Computed values

| Formula | System | Theory | Remark | NQCC C_Q for Ga-71 [MHz] |
|---|---|---|---|---|
| am-InGaZnO₄ | Ga atom (bonded to 5 O; to 4 O without the defect; 2.53 Å from the defect) at interstitial H (charge +1; as a hydroxyl; nearest metals Ga at 2.5 Å, Zn at 2.5 Å, Zn at 2.7 Å, Ga at 2.7 Å and Ga at 2.8 Å) | LAK on r2SCAN geometries | such values missed their lab check; a learned potential made the glass; includes a lasting rearrangement of the glass | -19.8 |
| am-Ga₂O₃ | Ga atom (bonded to 4 O; 3.77 Å from the defect) at an O vacancy (charge +2; the missing O was bonded to 3 Ga; nearest metals Ga at 1.7 Å, Ga at 2.0 Å, Ga at 2.0 Å, Ga at 3.0 Å and Ga at 3.5 Å) | HSE06 on r2SCAN geometries | such values missed their lab check; a learned potential made the glass; includes a lasting rearrangement of the glass; the sign means little, as η is near 1 | 2.9 |